{"formula": "the gas-phase ion-pair formation e⁻ + Mo(CO)5(N2) → Mo(CO)4(N2)⁻ + CO⁺ + e⁻", "xc": "ωB97M-V//ωB97X-D3(BJ)", "remark": "not checked against measurements", "thermochemical threshold energy at 0 K [eV]": 14.18}
{"formula": "wet-etch step in which aqueous OH⁻ breaks the Si-O bond of the SiO2 cluster model Si(OH)2F-OSi(OH)3", "case": "1 further explicit water, etchant at 1 mol/L, associative path", "xc": "ωB97M-V/C-PCM//B3LYP-D4", "remark": "this method missed its lab check; the change with temperature is unreliable; with so few waters the separated reactants lie too high, so the etchant seems too reactive", "log10 of the Eyring rate per bond in s⁻¹ (80 °C, 1 mol/L of etchant)": 6.5}
{"formula": "a-InGaZnO4 at a low density of 5.24 g/cm³", "case": "O atom (bonded to 2 In and 2 Ga at 1.91 to 2.42 Å), quenched structure 5, no defects", "xc": "HSE06 on r2SCAN geometries", "remark": "such values missed their lab check; a learned potential made the glass", "quadrupole coupling C_Q of ¹⁷O [MHz]": 3.56}
{"formula": "wurtzite GaN with Fe on 25% of the cation sites", "case": "stress-free, one quasi-random Ga36Fe12N48 cell", "xc": "HSE06 hybrid DFT", "remark": "not checked against measurements; an electronic state is unsure", "lattice constant a [Å]": 3.203, "lattice constant c [Å]": 5.185}
{"formula": "gas-phase dissociative ionization e⁻ + SbH2(NHMe) → SbH2⁺ + NHMe + 2 e⁻", "xc": "r2SCAN-D4//ωB97X-D3(BJ)", "remark": "not checked against measurements", "thermochemical threshold energy at 0 K [eV]": 10.95}
{"formula": "cubic NiAl (nickel monoaluminide)", "sg": "Pm-3m", "case": "fluorine interstitial, lowest-energy site, F coordinated by 2 Al and 2 Ni, relative to gas-phase F2", "xc": "PBEsol on rescaled r2SCAN geometries", "remark": "not checked against measurements", "solution energy (without zero-point energy) [eV]": 0.24, "solution energy (with zero-point energy from r2SCAN) [eV]": 0.27}
{"formula": "the gas-phase dissociative ionization e⁻ + GeH2(py) → GeH2 + pyridine⁺ + 2 e⁻", "case": "py: pyridine", "xc": "CCSD(T)//ωB97X-D3(BJ)", "remark": "not checked against measurements", "thermochemical threshold energy at 0 K [eV]": 10.25}
{"formula": "SiO2/Si0.75Ge0.25(001) strained to Si", "case": "Si dangling bond (backed by two Si and one Ge, a model of the Pb1 centre) near the interface, 1.0 Å into the Si0.75Ge0.25 from interface 1, total charge 0, reaction: Si• + HF → Si-F + H", "xc": "r2SCAN+rVV10", "remark": "one path at one site in one model; an end point may not be fully relaxed; not checked against measurements", "energy of the final state relative to the neutral dangling bond alone and HF in the gas [eV]": 0.26, "reaction energy from separated reactants to separated products [eV]": 0.41}
{"formula": "amorphous In-Ga-Zn oxide (In:Ga:Zn = 4:2:3)", "case": "O atom (bonded to 2 In and 1 Ga at 1.90 to 2.11 Å), defect-free, quenched sample 2", "xc": "LAK on r2SCAN geometries", "remark": "such values missed their lab check; a learned potential made the glass", "quadrupole coupling C_Q of ¹⁷O [MHz]": 5.85}
{"formula": "the reaction Ru(C6H6)(chd)* + O* → Ru(C6H6)* + cyclo[CH(O)CH2CH2CHCHCH]* on Ru(10-15)", "case": "chd: 1,3-cyclohexadiene", "xc": "harmonic transition-state theory on rev-vdW-DF2", "remark": "this method missed its lab check on barriers; only an estimate, as no saddle converged", "log10 of the forward rate constant in s⁻¹ (200 °C, per site at unit coverages)": -7.9, "log10 of the forward rate constant in s⁻¹ (300 °C, per site at unit coverages)": -4.1, "log10 of the forward rate constant in s⁻¹ (400 °C, per site at unit coverages)": -1.4, "log10 of the backward rate constant in s⁻¹ (300 °C, per site at unit coverages)": -9.6}
{"formula": "antipolar Pbca-HfO2 with 6.25% of the host cations replaced by cerium", "case": "epitaxially strained to the (111) plane of the polar phase at +2% biaxial strain, in its own lowest-energy orientation, single Hf30Ce2O64 SQS", "xc": "HSE06 on r2SCAN+rVV10 geometries", "remark": "not checked against measurements", "highest filled level relative to the polar Pca21 film's (aligned at the anions) [eV]": -0.06, "lowest empty level relative to the polar Pca21 film's (aligned at the anions) [eV]": -0.06}
{"formula": "alpha-quartz silicon(IV) oxide", "sg": "P3221", "case": "fluorine on the oxygen site, total magnetic moment 1 μB for q = 0 and 0 μB for q = -1, metastable configuration at q = -1", "xc": "r2SCAN meta-GGA", "remark": "one charge is never the lowest (negative U); such barriers missed their lab check, and real ones can be far lower", "classical capture barrier from the configuration-coordinate curves (electron capture at charge 0) [eV]": 0.00, "Marcus capture barrier (electron capture at charge 0) [eV]": 0.00, "Marcus capture barrier (hole capture at charge -1) [eV]": 2.23}
{"formula": "gas-phase dissociative ionization e⁻ + AlMe3(thf) → AlMe3⁺ + THF + 2 e⁻", "case": "thf: tetrahydrofuran", "xc": "r2SCAN-D4//ωB97X-D3(BJ)", "remark": "not checked against measurements", "thermochemical threshold energy at 0 K [eV]": 9.63}
{"formula": "gas-phase reaction SnCl3(StBu) → SnCl3(SH) + Me2C=CH2", "xc": "r2SCAN-D4//PBE0-D3(BJ)", "remark": "not checked against measurements", "activation enthalpy at 298 K (one step) [kJ/mol]": 152.9}
{"formula": "an isolated pair of neutral Zr and Bi atoms", "case": "lowest electronic state found, relative to the separate atoms", "xc": "scalar-relativistic LDA", "remark": "not checked against measurements", "interaction energy (0.8 Å apart) [eV]": 749.2, "interaction energy (0.9 Å apart) [eV]": 462.1, "interaction energy (1 Å apart) [eV]": 294.8}
{"formula": "non-crystalline Si4O5N2", "case": "one Ne atom, at rest in the lowest-energy site of one cell, centered 2.91 Å from the nearest atom of the pristine glass, shortest contact Ne–O 2.93 Å", "xc": "r2SCAN+rVV10", "remark": "a learned potential made the glass", "Bader charge of Ne [e]": -0.02, "largest displacement of an atom of the glass [Å]": 0.02, "strain energy of the glass [eV]": 0.00}
{"formula": "SiH2Cl2(ads) → SiH2Cl(ads) + Cl(ads) on the Rh(211) surface", "xc": "optB88-vdW//rev-vdW-DF2", "remark": "not checked against measurements; a bond is so stretched that an adsorbate may be little more than its pieces", "reaction energy (each species adsorbed separately) [eV]": -2.05}
{"formula": "cleavage of the Sn(NH2)–F bond in gas-phase SnF(NH2)", "xc": "CCSD(T)//ωB97X-D3(BJ)", "remark": "not checked against measurements", "bond dissociation energy at 0 K [eV]": 5.26}
{"formula": "cleavage of the WCl4(OH)–Cl bond in gas-phase WCl5(OH)", "xc": "ωB97M-V//ωB97X-D3(BJ)", "remark": "not checked against measurements", "bond dissociation energy at 0 K [eV]": 1.89}
{"formula": "gas-phase dissociative electron attachment e⁻ + LaCl2(OiPr) → LaCl2⁻ + OiPr", "xc": "ωB97M-V//ωB97X-D3(BJ)", "remark": "not checked against measurements", "thermochemical threshold energy at 0 K [eV]": 3.83}
{"formula": "amorphous 2:3:1 indium-gallium-zinc oxide", "case": "O atom (bonded to 2 In, 1 Ga and 1 Zn; 3.08 Å from the defect) at interstitial H (charge +1; as a hydroxyl; nearest metals Ga at 2.4 Å, Ga at 2.7 Å, In at 2.7 Å, Zn at 2.8 Å and Ga at 2.9 Å)", "xc": "HSE06 on r2SCAN geometries", "remark": "such values missed their lab check; a learned potential made the glass", "quadrupole coupling C_Q of ¹⁷O [MHz]": -3.47}
{"formula": "single F-for-O substitution in an amorphous oxide with cation composition In:Ga:Zn = 10:1:1", "case": "at an O site originally bonded to In at 2.08 Å, Zn at 2.09 Å, In at 2.11 Å, In at 2.52 Å, Fermi level at the conduction band minimum, against ½F2 and ½O2", "xc": "r2SCAN meta-GGA", "remark": "a learned potential made the glass; not checked against measurements; one site in one model; may include the glass's own relaxation; the ion has left its site, so it's more like an interstitial near a neutral vacancy; in a larger cell the conduction band may take its electrons", "formation energy (charge -1) [eV]": 0.45}
{"formula": "hexagonal MoP (molybdenum monophosphide)", "sg": "P-6m2", "case": "unsupported 0.84-nm-thick nanosheet with (10-10) faces, made, 6-atomic-layer slab with inequivalent surfaces, ordered H overlayer adsorbed on the P-terminated top at a coverage of 9.7 atoms nm⁻², current in the [1-210] direction at 300 K", "xc": "r2SCAN meta-GGA", "remark": "not checked against measurements", "ballistic conductance per width (Fermi level shifted by -0.2 eV) [G₀/nm]": 5.77, "ballistic conductance per width (Fermi level shifted by -0.1 eV) [G₀/nm]": 5.90, "ballistic conductance per width (Fermi level shifted by +0.1 eV) [G₀/nm]": 7.66, "ballistic conductance per width (Fermi level shifted by +0.2 eV) [G₀/nm]": 6.85}
{"formula": "hexagonal NbSi2 (niobium disilicide)", "sg": "P6222", "case": "unsupported 0.88-nm-thick nanosheet with (0001) faces, made, 4 monolayers", "xc": "r2SCAN meta-GGA", "relaxed interlayer spacing (layers 1 and 2 from the top) [Å]": 2.191, "relaxed interlayer spacing (layers 2 and 3 from the top) [Å]": 2.206, "relaxed interlayer spacing (layers 3 and 4 from the top) [Å]": 2.191}
{"formula": "gas-phase protolysis InCp + HCOOH → In(HCOO) + CpH", "xc": "ωB97M-V//ωB97X-D3(BJ)", "remark": "this method missed its lab check on activation energies", "activation enthalpy at 298 K (from separated reactants, singlet path) [kJ/mol]": 51.2}
{"formula": "free-standing (111) slab of polar orthorhombic (Pca21) HfO2 with 5 cation layers", "case": "polar axis [001], Cl-substituted surfaces, 1 O per 45 Å² on each face exchanged for 2 Cl apiece", "xc": "r2SCAN+rVV10", "remark": "not checked against measurements", "mean bond length of O bound to 4 cations (at the polarization's negative face) [Å]": 2.16, "mean Bader charge of O bound to 4 cations (at the polarization's negative face) [e]": -1.32}
{"formula": "one Ga atom on free-standing pristine monolayer 1T-HfS2", "xc": "r2SCAN+rVV10", "remark": "not checked against measurements; may not be converged", "barrier to pass through the sheet from where it lands [eV]": 4.31}
{"formula": "cubic CoSi (cobalt monosilicide)", "sg": "P213", "case": "H atoms randomly occupying interstitial sites, concentration of 6.2 per 100 host sites", "xc": "LDA on PBEsol geometries", "density of states at the Fermi level [states/(eV atom)]": 0.25}
{"formula": "gaseous 2-C4F8", "case": "name: (E)-octafluoro-2-butene", "xc": "PBE0-D3(BJ)//ωB97X-D3(BJ)", "remark": "not checked against measurements; the ion is twisted about the double bond", "anion vertical detachment energy [eV]": 2.63}
{"formula": "amorphous 5:1:3 indium-gallium-zinc oxide", "case": "In atom (bonded to 5 O and 1 H; to 6 O without the defect; 2.38 Å from the defect) at an O vacancy holding two H (charge 0; as two H on metals; the missing O was bonded to 3 In and 1 Zn; nearest metals In at 2.0 Å, In at 2.5 Å, Zn at 2.5 Å, In at 2.7 Å and In at 2.8 Å)", "xc": "LAK on r2SCAN geometries", "remark": "such values missed their lab check, which had only other elements; a learned potential made the glass; includes a lasting rearrangement of the glass", "quadrupole coupling C_Q of ¹¹⁵In [MHz]": 259}
{"formula": "(30-31) twin boundary of WC (WC structure)", "xc": "RPBE", "remark": "not checked against measurements", "grain boundary energy [J/m²]": 3.078}
{"formula": "Σ29 (520)[001] symmetric tilt grain boundary in CsCl-type RuAl", "xc": "LDA + Landauer transport", "remark": "the same calculation in r2SCAN missed its lab check on pure metals' clean boundaries; a lower structure may exist; its magnetic state is unsure", "specific resistance [fΩ m²]": 2.11, "mean electron reflection probability [%]": 73.7, "Landauer conductance per area [×10¹⁵ S/m²]": 0.3486}